Simulation summary

Compound; Space group; System; Theory; Remark; Result
F-terminated α-Al2O3(0001) (15.3 F/nm²); -; reaction Al* + 3 F* + CF3COOH(g) → Al vacancy + AlF2(CF3COO)(g) + HF(g) at a top Al atom (originally bonded to 3 O and 3 F), surface area of 1.37 nm² per cell; HSE06-D3(BJ)//r²SCAN+rVV10; r2SCAN+rVV10 missed its lab check on which materials etch; overall reaction energy per atom removed 4.37 eV
bare monoclinic HfO2(-111); -; "surface Hf atom (bonded to 6 O, and to C of the adsorbate; 0.8 Å below the adsorbate-free surface's top heavy atom) beside intact adsorbed InMe3, coverage 0.76 per nm²"; PBEsol ΔSCF on r²SCAN+rVV10 geometries; "its lab check passed, but had no case like this; less sure for a transition metal in a compound"; core-level Hf 4f7/2 binding-energy shift (relative to the substrate's own line) 0.04 eV
the aqueous cleavage of the Si-N bond of Si(OH)3-NHSiH3 (a cluster model of silicon nitride) by water (helped by H3PO4); -; 3 further explicit waters, etchant at 1 mol/L, associative path; PBE0-D3(BJ)/SMD//B3LYP-D4; "this method missed its lab check; ωB97M-V's Si-N barriers are far below those from measured etch rates"; "Gibbs energy barrier at 25 °C (largest rise from the reactants or any minimum reached first) 40.6 kJ/mol; log10 of the Eyring rate per bond in s⁻¹ (25 °C, 1 mol/L of etchant) 5.7"
perovskite SrTiO3 with 2 interstitial H and 1 Sr vacancy in 4 formula units; -; lowest arrangement found, stress-free, space group Cm; r²SCAN+rVV10; not checked against measurements; "effective coordination number of Ti 5.2; largest displacement of Ti from its ideal site 0.22 Å; largest displacement of O from its ideal site 0.39 Å; mean bond length of H 0.967 Å; shortest bond of H 0.967 Å; effective coordination number of H 1"
low-density a-InGaZnO4 (ρ = 5.24 g/cm³); -; "O atom (neighbours Ga at 1.82 Å (which has 4 O), Zn at 1.90 Å (4 O), In at 2.15 Å (5 O); 2.56 Å from the defect) at interstitial H (charge 0; as H on metal; nearest metals Zn at 1.8 Å, In at 2.7 Å, In at 3.0 Å, Zn at 3.4 Å and Zn at 3.5 Å)"; HSE06 on r²SCAN geometries; "a learned potential made the glass; this form is never the stable one in HSE06"; "isotropic ¹⁷O hyperfine coupling -36.6 MHz; principal ¹⁷O hyperfine value (smallest in size) -21.8 MHz; principal ¹⁷O hyperfine value (middle in size) -22.1 MHz; principal ¹⁷O hyperfine value (largest in size) -66.0 MHz"
the reaction Al(CH3)Br* → AlBr* + CH3* on Mo(111); -; -; harmonic transition-state theory on optB88-vdW//rev-vdW-DF2; the same calculation in rev-vdW-DF2 missed its lab check on barriers; "log10 of the forward rate constant in s⁻¹ (200 °C) 9.7; log10 of the forward rate constant in s⁻¹ (300 °C) 10.4; log10 of the forward rate constant in s⁻¹ (400 °C) 10.8; log10 of the backward rate constant in s⁻¹ (300 °C, per site at unit coverages) 9.7"
gaseous SnH3(SMe); -; name: trihydrido(methanethiolato)tin; CCSD(T)//ωB97X-D3(BJ); not checked against measurements; "vertical ionization energy 8.95 eV; adiabatic ionization energy 8.63 eV; adiabatic electron affinity 0.17 eV; anion vertical detachment energy 1.48 eV"
quartz (SiO2); P3221, #154; oxygen divacancy, charge +1, spin 1/2, about C1 symmetry, nucleus: Si with 2 O at 1.64 Å and 1 Si at 2.41 Å, with the most spin; DD-PBE0 on HSE06 geometries; "this charge is never the stable one; the isotropic part lacks core polarization"; "isotropic ²⁹Si hyperfine coupling a -736 MHz; axial ²⁹Si hyperfine coupling b (A∥ = a + 2b) -66.0 MHz"
clean, 2×1-reconstructed (001) face of silicon; -; band of the antisymmetric deformation of SiH3 bonded to Si (2 modes per cell) at the reacting site after the step SiH4(g) → SiH3* + H* (at the two atoms of one dimer (bare Si and bare Si)), in-plane cell area of 2.4 nm²; DFT-PBEsol; "not checked against measurements; the product may have lower forms"; infrared intensity (per cell, field normal to the surface) 3.0 km/mol
H-occupied O vacancy in amorphous Ga-Zn oxide with Ga:Zn = 1:2; -; one H–Ga bond (1.68 Å) and one H–Zn bond (1.75 Å), first O neighbour of H at 2.79 Å, defect in the +1 charge state; DFT-r2SCAN; "a learned potential made the glass; this method's wavenumbers just missed their lab check"; "highest harmonic wavenumber of H 1547 cm-1; Bader charge of H -0.44 e"
layer of atomic F on the Al/Ni-terminated NiAl(110) surface; -; 10.0 fluorine atoms per square nanometer; BEEF-vdW on rescaled rev-vdW-DF2 geometries; "the same calculation in rev-vdW-DF2 missed its lab check on pure metals; metastable, as a structure with a displaced host atom lies lower"; mean adsorption energy per F atom (F taken from gaseous HF minus ½ H2, negative if exothermic) -1.08 eV
neutral Al atom interacting with a neutral Os atom in vacuum; -; lowest electronic state found, relative to the separated-atom limit; scalar-relativistic Hartree-Fock; not checked against measurements; "interaction energy (0.6 Å apart) 784.5 eV; interaction energy (0.7 Å apart) 464.0 eV; interaction energy (0.8 Å apart) 288.9 eV"
Cu; Fm-3m, #225; atomic oxygen adsorbed on the (111) surface, O at the A-type step, bound to 2 step-edge and 2 step-foot Cu atoms, unreconstructed vicinal (557) surface, terrace width 12.4 Å, one O per 7.6 Å of step length; DFT-PBEsol; not checked against measurements; energy relative to its best terrace site -0.17 eV
amorphous Si3N4 with 4.3 NH2 and 4.3 NH per nm²; -; "reaction C5H7O2* + H2O → Hacac + OH* at a full inhibitor layer of acetylacetone (enol) (bound by Hacac + NH2* → C5H7O2* + NH3; 3.4 per nm²), 1.16 nm² cell, gas at 10 Pa"; transition-state theory on ωB97M-V//r²SCAN+rVV10; "r2SCAN+rVV10 missed its lab check on layers' densities and losses; a higher saddle may lie on the way; its edge-sharing tetrahedra may be unusually reactive; one patch of a glass that a learned potential made; the slab has a lower form"; "Arrhenius activation energy of the reaction from the adsorbed state (250 °C) 0.99 eV; log10 of the rate constant of the reaction from the adsorbed state in s⁻¹ (250 °C) 1.3; log10 of the reverse rate constant in s⁻¹ (250 °C) -1.9; log10 of the reaction probability per collision (250 °C) -11.9"
the reaction cyclo[CCHCHCHCHCH]* + O* → cyclo[CCHCHCCHCH]* + OH* on W(110); -; -; r²SCAN+rVV10//rev-vdW-DF2; not checked against measurements; reaction energy (each species adsorbed separately) 1.14 eV
one iron atom on free-standing graphene with a double vacancy whose 4 edge atoms are replaced by oxygen; -; -; HSE06+rVV10 on r²SCAN+rVV10 geometries; "the same calculation in r2SCAN+rVV10 missed its lab check; a lower state that displaces an atom of the sheet isn't counted"; "binding energy (at its deepest site, against the free atom, positive if bound) 1.34 eV; energy relative to an adatom on the pristine sheet (at its deepest site) -1.20 eV"